Relaxed structures from a DFT study of Be on Ga's site at the threading edge (a-type) dislocation in GaN (P63mc)

They can include metastable forms and reference structures, such as a clean host or a free molecule. Learned potentials proposed many of the starting structures, and made any amorphous part.

The defect in the dipole's cell (BeGa339N340, net moment 1 μB), relaxed in r2SCAN:
680
Lattice="27.1054 0 -0.0001 1.511 27.6512 -0.0001 0 0 10.3674" pbc="T T T"
Ga 16.189 1.613 -0.001
Ga 19.519 1.554 -0.001
Ga 22.858 1.603 0
Ga 12.821 1.767 0
Ga 26.246 1.753 0
Ga 2.555 1.934 0
Ga 9.428 1.946 0
Ga 4.121 4.735 0.001
Ga 7.868 4.754 0.002
Ga 17.974 9.812 0
Ga 21.073 9.776 0.001
Ga 24.163 9.855 0.002
Ga 14.914 9.954 -0.001
Ga 27.193 10.048 0.002
Ga 11.898 10.137 0
Ga 19.518 12.552 -0.001
Ga 22.571 12.576 0.002
Ga 25.583 12.77 0.002
Ga 13.509 12.906 -0.001
Ga 1.44 13.061 0.001
Ga 10.531 13.129 0
Ga 4.451 13.269 0
Ga 7.516 13.29 0
Ga 24.003 15.472 0.003
Ga 26.97 15.77 0.004
Ga 12.092 15.868 0.002
Ga 2.89 15.976 0.004
Ga 9.052 16.018 0.003
Ga 5.969 16.058 0.003
Ga 22.332 18.093 0.021
Ga 16.82 18.414 0.002
Ga 25.29 18.473 0.011
Ga 13.736 18.604 0.001
Ga 1.253 18.683 0.006
Ga 10.638 18.747 0.003
Ga 4.371 18.795 0.004
Ga 7.51 18.815 0.003
Ga 23.199 21.138 0.014
Ga 26.487 21.331 0.003
Ga 12.346 21.445 -0.001
Ga 2.646 21.486 0.001
Ga 9.121 21.54 0
Ga 5.89 21.556 0.001
Ga 21.024 23.696 0.011
Ga 17.534 23.884 0.007
Ga 24.54 23.915 0.009
Ga 14.148 24.075 0
Ga 27.944 24.099 0.003
Ga 4.195 24.241 0.001
Ga 10.811 24.225 0
Ga 7.507 24.282 0
Ga 19.345 26.491 0
Ga 22.716 26.494 0.001
Ga 15.944 26.656 0.002
Ga 26.137 26.665 0.003
Ga 2.441 26.84 0.002
Ga 12.556 26.837 0.001
Ga 5.834 26.991 0
Ga 9.177 26.99 -0.001
N 19.585 18.076 1.745
N 17.977 9.817 1.945
N 21.078 9.778 1.945
N 24.171 9.859 1.945
N 14.907 9.96 1.947
N 27.211 10.056 1.945
N 11.878 10.15 1.946
N 3.035 10.379 1.926
N 8.943 10.422 1.925
N 5.988 10.653 1.902
N 19.526 12.558 1.934
N 22.574 12.581 1.936
N 16.505 12.711 1.939
N 25.581 12.777 1.941
N 13.511 12.922 1.944
N 1.435 13.07 1.94
N 10.534 13.14 1.939
N 4.437 13.297 1.932
N 7.527 13.318 1.931
N 21.04 15.282 1.916
N 18.051 15.428 1.923
N 24.021 15.473 1.935
N 15.088 15.692 1.942
N 26.971 15.786 1.945
N 12.091 15.884 1.943
N 2.884 15.993 1.942
N 9.059 16.034 1.942
N 5.969 16.071 1.942
N 22.489 18.132 1.921
N 16.704 18.45 1.939
N 25.356 18.499 1.945
N 13.696 18.623 1.944
N 1.278 18.696 1.947
N 4.379 18.802 1.948
N 7.511 18.822 1.948
N 10.629 18.758 1.947
N 18.598 21.143 1.921
N 23.455 21.175 1.935
N 15.499 21.301 1.949
N 19.52 1.532 1.965
N 16.193 1.588 1.966
N 22.856 1.574 1.966
N 12.82 1.745 1.965
N 26.249 1.725 1.965
N 2.559 1.909 1.968
N 9.423 1.925 1.968
N 5.995 2.086 1.975
N 17.881 4.279 1.96
N 21.164 4.264 1.96
N 24.472 4.335 1.961
N 14.586 4.372 1.961
N 0.73 4.495 1.964
N 11.243 4.536 1.965
N 4.167 4.707 1.973
N 7.818 4.727 1.974
N 19.524 7.01 1.953
N 22.734 7.03 1.954
N 16.322 7.076 1.954
N 25.955 7.145 1.955
N 13.121 7.216 1.956
N 2.092 7.362 1.953
N 9.893 7.415 1.954
N 5.212 7.798 1.953
N 6.781 7.809 1.953
N 26.569 21.34 1.953
N 12.321 21.447 1.952
N 2.672 21.482 1.954
N 5.896 21.55 1.955
N 9.116 21.536 1.954
N 21.032 23.637 1.986
N 17.522 23.877 1.971
N 24.552 23.899 1.972
N 14.14 24.062 1.961
N 27.951 24.079 1.963
N 4.195 24.221 1.962
N 10.81 24.209 1.961
N 7.507 24.267 1.962
N 19.351 26.46 1.971
N 22.712 26.461 1.972
N 15.944 26.633 1.967
N 26.138 26.635 1.967
N 2.44 26.812 1.965
N 12.556 26.813 1.965
N 5.83 26.965 1.967
N 9.18 26.966 1.967
Ga 19.903 19.859 2.396
Ga 21.006 17.093 2.527
Ga 18.099 17.262 2.532
Ga 22.131 19.949 2.503
Ga 17.85 0.674 2.592
Ga 21.191 0.673 2.592
Ga 14.473 0.824 2.593
Ga 24.584 0.824 2.594
Ga 0.887 0.999 2.595
Ga 11.086 1.003 2.594
Ga 4.308 1.169 2.592
Ga 7.681 1.171 2.591
Ga 16.216 3.439 2.592
Ga 19.519 3.382 2.592
Ga 22.83 3.423 2.592
Ga 12.882 3.588 2.592
Ga 26.185 3.565 2.593
Ga 2.483 3.751 2.597
Ga 9.5 3.769 2.597
Ga 5.995 3.966 2.598
Ga 17.907 6.124 2.592
Ga 21.134 6.108 2.592
Ga 14.685 6.219 2.591
Ga 24.373 6.177 2.592
Ga 0.529 6.332 2.592
Ga 11.45 6.38 2.591
Ga 3.819 6.532 2.593
Ga 8.176 6.555 2.594
Ga 19.519 8.85 2.593
Ga 16.401 8.919 2.594
Ga 22.649 8.869 2.594
Ga 25.757 8.982 2.596
Ga 13.325 9.062 2.595
Ga 1.7 9.188 2.598
Ga 10.293 9.25 2.597
Ga 4.611 9.555 2.591
Ga 7.379 9.573 2.59
Ga 21.056 11.609 2.591
Ga 17.978 11.651 2.591
Ga 24.13 11.691 2.594
Ga 14.948 11.806 2.592
Ga 27.151 11.898 2.594
Ga 11.949 12.003 2.592
Ga 3.007 12.2 2.594
Ga 8.975 12.244 2.592
Ga 5.989 12.409 2.593
Ga 19.51 14.378 2.583
Ga 22.57 14.398 2.591
Ga 16.507 14.548 2.585
Ga 25.579 14.607 2.593
Ga 13.532 14.772 2.59
Ga 1.435 14.901 2.594
Ga 10.534 14.973 2.592
Ga 4.446 15.101 2.596
Ga 7.509 15.123 2.595
Ga 24.005 17.286 2.592
Ga 15.15 17.537 2.588
Ga 26.929 17.62 2.595
Ga 12.126 17.721 2.59
Ga 2.857 17.815 2.595
Ga 5.952 17.892 2.594
Ga 9.057 17.858 2.593
Ga 16.991 20.262 2.587
Ga 25.071 20.311 2.593
Ga 13.866 20.452 2.584
Ga 28.215 20.518 2.59
Ga 4.304 20.628 2.591
Ga 10.696 20.588 2.589
Ga 7.505 20.65 2.591
Ga 19.166 22.892 2.591
Ga 22.899 22.933 2.595
Ga 15.767 23.118 2.584
Ga 26.312 23.157 2.588
Ga 2.559 23.31 2.59
Ga 12.437 23.277 2.587
Ga 5.864 23.383 2.59
Ga 9.146 23.37 2.59
Ga 21.029 25.544 2.59
Ga 17.603 25.712 2.592
Ga 24.469 25.732 2.593
Ga 14.208 25.895 2.591
Ga 27.883 25.911 2.593
Ga 4.166 26.061 2.592
Ga 7.506 26.11 2.591
Ga 10.838 26.051 2.591
N 17.911 6.127 4.545
N 21.128 6.113 4.546
N 14.71 6.217 4.545
N 24.349 6.181 4.545
N 0.448 6.323 4.542
N 11.534 6.365 4.542
N 3.562 6.491 4.522
N 8.438 6.512 4.523
N 19.516 8.842 4.538
N 16.403 8.907 4.538
N 22.644 8.862 4.538
N 13.342 9.045 4.537
N 25.742 8.969 4.537
N 1.662 9.168 4.533
N 10.334 9.226 4.534
N 4.539 9.541 4.503
N 7.454 9.558 4.503
N 17.968 11.632 4.53
N 21.056 11.593 4.53
N 24.14 11.674 4.533
N 14.941 11.787 4.534
N 27.157 11.883 4.535
N 11.945 11.982 4.536
N 3.003 12.195 4.525
N 8.98 12.238 4.525
N 5.989 12.374 4.514
N 19.499 14.348 4.518
N 22.587 14.369 4.523
N 16.497 14.532 4.527
N 25.588 14.598 4.532
N 13.521 14.751 4.535
N 1.441 14.892 4.534
N 10.526 14.962 4.534
N 4.451 15.086 4.53
N 7.501 15.107 4.53
N 21.034 17.009 4.461
N 18.092 17.249 4.48
N 23.983 17.288 4.524
N 15.158 17.521 4.536
N 26.911 17.614 4.54
N 12.127 17.712 4.539
N 2.85 17.809 4.539
N 5.947 17.888 4.539
N 9.052 17.851 4.539
N 20.239 19.844 4.511
N 21.802 19.867 4.539
N 17.143 20.255 4.549
N 13.911 20.453 4.546
N 28.167 20.522 4.55
N 4.288 20.635 4.548
N 10.706 20.591 4.547
N 7.502 20.656 4.547
N 17.846 0.696 4.559
N 21.195 0.697 4.56
N 14.473 0.847 4.557
N 24.583 0.85 4.557
N 0.885 1.027 4.559
N 11.086 1.027 4.558
N 4.312 1.203 4.563
N 7.676 1.203 4.563
N 19.519 3.396 4.553
N 22.828 3.441 4.553
N 16.217 3.454 4.553
N 12.889 3.602 4.554
N 26.177 3.583 4.554
N 2.47 3.765 4.561
N 9.513 3.78 4.562
N 5.996 4.026 4.574
N 24.918 20.307 4.554
N 19.214 22.929 4.566
N 22.854 22.955 4.568
N 15.788 23.131 4.555
N 26.291 23.17 4.557
N 2.55 23.329 4.554
N 12.442 23.293 4.553
N 5.86 23.399 4.552
N 9.145 23.385 4.552
N 21.031 25.577 4.568
N 17.607 25.734 4.561
N 24.464 25.753 4.562
N 14.21 25.918 4.557
N 27.879 25.937 4.558
N 4.168 26.089 4.558
N 7.505 26.132 4.556
N 10.835 26.076 4.557
Ga 4.885 7.716 5.087
Ga 7.111 7.732 5.088
Ga 19.648 18.088 5.15
Ga 16.189 1.613 5.183
Ga 19.519 1.554 5.183
Ga 22.858 1.603 5.184
Ga 12.821 1.768 5.183
Ga 26.246 1.753 5.184
Ga 2.555 1.934 5.184
Ga 9.428 1.946 5.184
Ga 5.995 2.12 5.181
Ga 17.881 4.294 5.182
Ga 21.161 4.281 5.182
Ga 14.592 4.387 5.18
Ga 24.465 4.354 5.181
Ga 0.71 4.509 5.179
Ga 11.264 4.546 5.178
Ga 4.121 4.735 5.185
Ga 7.868 4.753 5.185
Ga 19.521 7.015 5.182
Ga 22.719 7.036 5.182
Ga 16.334 7.078 5.181
Ga 25.91 7.147 5.18
Ga 13.168 7.214 5.179
Ga 1.946 7.353 5.181
Ga 10.044 7.404 5.18
Ga 17.973 9.81 5.183
Ga 21.073 9.774 5.184
Ga 24.164 9.852 5.186
Ga 14.912 9.95 5.183
Ga 27.194 10.047 5.186
Ga 11.897 10.136 5.184
Ga 3.012 10.378 5.181
Ga 8.97 10.419 5.18
Ga 5.99 10.577 5.169
Ga 19.518 12.546 5.181
Ga 22.577 12.565 5.186
Ga 16.5 12.701 5.182
Ga 25.586 12.766 5.185
Ga 13.505 12.903 5.183
Ga 1.442 13.06 5.185
Ga 10.53 13.129 5.184
Ga 4.451 13.269 5.184
Ga 7.516 13.29 5.184
Ga 21.034 15.262 5.175
Ga 18.057 15.435 5.172
Ga 24.013 15.464 5.185
Ga 15.086 15.67 5.182
Ga 26.975 15.77 5.187
Ga 12.086 15.868 5.185
Ga 2.892 15.976 5.188
Ga 9.05 16.018 5.187
Ga 5.969 16.058 5.187
Ga 22.397 18.103 5.164
Ga 16.751 18.411 5.18
Ga 25.315 18.478 5.193
Ga 13.713 18.606 5.186
Ga 1.262 18.684 5.19
Ga 10.631 18.748 5.187
Ga 4.373 18.796 5.188
Ga 7.508 18.816 5.187
Ga 18.874 21.091 5.17
Ga 23.185 21.129 5.18
Ga 15.583 21.287 5.174
Ga 26.488 21.334 5.181
Ga 12.345 21.447 5.182
Ga 2.648 21.488 5.185
Ga 9.12 21.541 5.184
Ga 5.89 21.556 5.185
Ga 21.026 23.699 5.187
Ga 17.533 23.888 5.186
Ga 24.539 23.913 5.189
Ga 14.148 24.075 5.183
Ga 27.944 24.1 5.185
Ga 4.195 24.241 5.184
Ga 10.811 24.225 5.183
Ga 7.506 24.283 5.184
Ga 19.345 26.492 5.183
Ga 22.716 26.495 5.184
Ga 15.944 26.658 5.185
Ga 26.137 26.664 5.187
Ga 2.441 26.841 5.185
Ga 12.556 26.837 5.184
Ga 5.834 26.991 5.184
Ga 9.177 26.99 5.183
N 19.52 1.531 7.148
N 16.193 1.587 7.149
N 22.856 1.573 7.149
N 12.82 1.744 7.149
N 26.248 1.724 7.149
N 17.881 4.279 7.144
N 21.164 4.264 7.144
N 24.472 4.334 7.145
N 14.586 4.372 7.145
N 0.73 4.494 7.148
N 11.243 4.536 7.149
N 19.524 7.009 7.137
N 22.733 7.03 7.138
N 16.322 7.076 7.138
N 25.955 7.145 7.139
N 13.121 7.217 7.14
N 2.092 7.362 7.137
N 9.893 7.415 7.138
N 5.211 7.798 7.136
N 6.781 7.809 7.137
N 17.977 9.817 7.128
N 21.077 9.778 7.128
N 24.17 9.86 7.13
N 14.908 9.961 7.131
N 27.21 10.057 7.129
N 11.879 10.15 7.129
N 3.034 10.38 7.11
N 8.943 10.422 7.109
N 5.988 10.653 7.086
N 19.526 12.558 7.115
N 22.572 12.581 7.12
N 16.507 12.714 7.123
N 25.578 12.78 7.125
N 13.512 12.923 7.128
N 1.433 13.072 7.123
N 10.535 13.141 7.123
N 4.436 13.297 7.116
N 7.527 13.318 7.115
N 21.034 15.29 7.099
N 18.056 15.444 7.108
N 24.012 15.477 7.117
N 15.09 15.693 7.125
N 26.965 15.788 7.128
N 12.093 15.885 7.127
N 2.881 15.994 7.126
N 9.06 16.035 7.126
N 5.968 16.072 7.126
N 19.592 18.09 7.06
N 22.444 18.11 7.093
N 16.722 18.439 7.121
N 25.336 18.499 7.131
N 13.701 18.624 7.129
N 1.269 18.696 7.131
N 4.376 18.802 7.132
N 7.511 18.821 7.132
N 10.631 18.758 7.131
N 18.666 21.128 7.117
N 23.384 21.158 7.124
N 15.509 21.304 7.126
N 26.552 21.341 7.134
N 12.325 21.447 7.136
N 2.665 21.481 7.138
N 5.894 21.549 7.139
N 9.116 21.536 7.138
N 14.142 24.06 7.145
N 27.948 24.077 7.147
N 4.194 24.22 7.146
N 10.811 24.209 7.145
N 7.506 24.266 7.145
N 2.439 26.811 7.149
N 12.556 26.813 7.148
N 2.559 1.908 7.152
N 9.423 1.924 7.152
N 5.995 2.086 7.158
N 4.167 4.707 7.157
N 7.818 4.727 7.157
N 21.031 23.635 7.167
N 17.526 23.87 7.153
N 24.545 23.888 7.155
N 19.351 26.459 7.155
N 22.712 26.459 7.155
N 15.946 26.631 7.15
N 26.136 26.631 7.151
N 5.83 26.965 7.151
N 9.18 26.966 7.151
Ga 17.849 0.673 7.776
Ga 21.191 0.672 7.776
Ga 14.474 0.823 7.777
Ga 24.583 0.822 7.777
Ga 0.887 0.999 7.778
Ga 11.086 1.002 7.778
Ga 4.308 1.169 7.776
Ga 7.681 1.171 7.775
Ga 16.216 3.438 7.775
Ga 19.519 3.381 7.776
Ga 22.83 3.423 7.776
Ga 12.882 3.587 7.776
Ga 26.185 3.564 7.777
Ga 2.482 3.75 7.781
Ga 9.5 3.769 7.78
Ga 5.995 3.966 7.782
Ga 17.907 6.124 7.776
Ga 21.134 6.108 7.776
Ga 14.685 6.219 7.775
Ga 24.373 6.177 7.776
Ga 0.528 6.332 7.775
Ga 11.45 6.38 7.775
Ga 3.818 6.533 7.777
Ga 8.176 6.555 7.778
Ga 19.518 8.85 7.777
Ga 16.401 8.92 7.778
Ga 22.649 8.869 7.779
Ga 25.756 8.982 7.781
Ga 13.326 9.063 7.779
Ga 1.7 9.189 7.782
Ga 10.293 9.25 7.78
Ga 4.611 9.556 7.775
Ga 7.379 9.573 7.774
Ga 21.055 11.607 7.777
Ga 17.979 11.65 7.777
Ga 24.129 11.691 7.78
Ga 14.95 11.808 7.777
Ga 27.149 11.9 7.778
Ga 11.95 12.004 7.776
Ga 3.005 12.201 7.777
Ga 8.975 12.245 7.776
Ga 5.988 12.41 7.777
Ga 19.508 14.372 7.771
Ga 22.567 14.394 7.776
Ga 16.509 14.55 7.774
Ga 25.574 14.61 7.778
Ga 13.533 14.772 7.775
Ga 1.432 14.902 7.778
Ga 10.535 14.974 7.776
Ga 4.444 15.102 7.779
Ga 7.508 15.123 7.779
Ga 21.007 17.057 7.817
Ga 18.077 17.246 7.817
Ga 23.994 17.282 7.782
Ga 15.153 17.537 7.778
Ga 26.92 17.621 7.781
Ga 12.129 17.722 7.777
Ga 2.851 17.815 7.78
Ga 5.95 17.893 7.778
Ga 9.058 17.858 7.777
Ga 19.797 19.803 7.82
Ga 22.196 19.862 7.771
Ga 16.984 20.262 7.765
Ga 25.063 20.314 7.775
Ga 13.869 20.453 7.77
Ga 28.207 20.518 7.774
Ga 4.301 20.628 7.775
Ga 10.698 20.588 7.773
Ga 7.504 20.65 7.775
Ga 19.171 22.908 7.785
Ga 22.889 22.942 7.785
Ga 15.767 23.121 7.772
Ga 26.31 23.158 7.775
Ga 2.557 23.31 7.774
Ga 12.437 23.278 7.772
Ga 5.863 23.382 7.774
Ga 9.146 23.37 7.774
Ga 21.029 25.546 7.775
Ga 17.603 25.71 7.776
Ga 24.467 25.728 7.776
Ga 14.208 25.894 7.776
Ga 27.882 25.91 7.777
Ga 4.166 26.06 7.776
Ga 7.506 26.109 7.775
Ga 10.839 26.05 7.775
N 17.846 0.696 9.743
N 21.195 0.697 9.743
N 14.473 0.846 9.741
N 24.583 0.85 9.741
N 0.885 1.027 9.742
N 11.086 1.027 9.742
N 4.312 1.202 9.747
N 7.676 1.203 9.746
N 19.519 3.396 9.737
N 22.828 3.441 9.737
N 16.217 3.454 9.737
N 12.89 3.601 9.737
N 26.177 3.583 9.737
N 2.469 3.765 9.745
N 9.513 3.78 9.745
N 17.911 6.128 9.729
N 21.128 6.114 9.729
N 14.71 6.218 9.728
N 24.349 6.181 9.729
N 0.447 6.324 9.726
N 11.535 6.366 9.726
N 3.562 6.491 9.706
N 8.438 6.512 9.707
N 19.516 8.843 9.722
N 16.403 8.908 9.721
N 22.643 8.863 9.722
N 13.344 9.047 9.721
N 25.74 8.971 9.721
N 1.661 9.169 9.717
N 10.335 9.226 9.718
N 4.539 9.541 9.687
N 7.454 9.558 9.687
N 17.969 11.633 9.715
N 21.055 11.595 9.715
N 24.135 11.679 9.717
N 14.946 11.793 9.719
N 27.154 11.885 9.719
N 11.947 11.983 9.72
N 3.001 12.196 9.709
N 8.981 12.239 9.709
N 5.989 12.375 9.697
N 19.498 14.347 9.697
N 22.574 14.382 9.705
N 16.515 14.547 9.711
N 25.579 14.603 9.716
N 13.53 14.755 9.72
N 1.437 14.893 9.718
N 10.53 14.963 9.718
N 4.45 15.086 9.714
N 7.502 15.107 9.714
N 20.93 17.056 9.719
N 18.208 17.3 9.727
N 23.942 17.297 9.707
N 15.194 17.529 9.722
N 26.895 17.615 9.724
N 12.14 17.713 9.724
N 2.844 17.809 9.723
N 5.946 17.888 9.723
N 9.056 17.851 9.723
N 20.201 19.758 9.739
N 21.789 19.866 9.713
N 17.134 20.264 9.714
N 24.913 20.307 9.728
N 13.913 20.454 9.729
N 28.164 20.521 9.732
N 4.287 20.634 9.731
N 10.707 20.59 9.73
N 7.502 20.655 9.73
N 15.787 23.13 9.74
N 26.29 23.169 9.742
N 2.55 23.328 9.738
N 12.442 23.292 9.737
N 5.86 23.399 9.736
N 9.146 23.385 9.736
N 17.608 25.731 9.744
N 24.464 25.753 9.743
N 14.21 25.917 9.74
N 27.879 25.937 9.741
N 4.168 26.088 9.741
N 7.505 26.132 9.74
N 10.835 26.075 9.741
N 5.996 4.026 9.758
N 19.218 22.921 9.753
N 22.853 22.957 9.753
N 21.031 25.575 9.752
Ga 4.885 7.716 10.271
Ga 7.112 7.733 10.271
Ga 5.995 2.12 10.365
Ga 17.881 4.294 10.365
Ga 21.161 4.281 10.366
Ga 14.592 4.387 10.364
Ga 24.465 4.354 10.364
Ga 0.71 4.509 10.362
Ga 11.264 4.546 10.361
Ga 19.521 7.016 10.366
Ga 22.719 7.037 10.365
Ga 16.334 7.079 10.364
Ga 25.91 7.148 10.364
Ga 13.168 7.215 10.362
Ga 1.945 7.354 10.364
Ga 10.044 7.404 10.364
Ga 3.012 10.378 10.364
Ga 8.97 10.42 10.364
Ga 5.99 10.578 10.352
Ga 16.507 12.714 10.364
Ga 21.018 15.287 10.362
Ga 18.082 15.475 10.355
Ga 15.099 15.677 10.365
Be 19.66 17.965 10.36
Ga 18.854 21.074 10.363
Ga 15.584 21.284 10.365
